First-principles data

Formula  Symmetry  System  Theory  Result
zinc silicon nitride (ZnSiN2)  R3m  (11-20) plane strained biaxially by +3%  DFT-PBEsol  Hill-averaged shear modulus GH 89.31 GPa; Hill-averaged Young's modulus 221.6 GPa; strain-induced change in total energy 19.82 meV atom⁻¹; avg. in-plane stress (+ = tension) 10.23 GPa; isotropic Poisson ratio (VRH) 0.240
layered LiCoO2  R-3m  +0.75% biaxial strain in the (0001) plane  mBJ  calculated minimum direct band gap 3.931 eV